Computed values

α-germanium, Ga$_{\mathrm{Ge}}$–In$_{\mathrm{Ge}}$ center, spin state with total moment 0 μB for defect charge 0 and 1 μB for defect charge -1 by hybrid DFT (HSE06) (remark: the pair isn't bound at some charges; such energies were too low in their lab check) -> vertical emission energy if radiative (electron capture at charge 0) 0.48 eV, vertical photoionization energy (hole release from charge 0) 0.31 eV